DFT results

rhombohedral MgLu2HfO6 (R-3, rhombohedral) by HSE06 => electron effective mass m* 0.45 m_e
CoAsO4 (C2/m) by PET-OMAD-S+D3(BJ) (machine-learned potential) => atomic volume 10.4 Å3/atom
monoclinic Co2Ni4Pt3 (C2/m, monoclinic) by PET-OMat-S (machine-learned potential) => aggregate shear-wave velocity V_S 2.693 km/s, Debye temperature Θ_D from the average sound velocity 383.4 K
Ir2CuPtAl4 (C222) by LDA => formation energy from the elements -0.81 eV/atom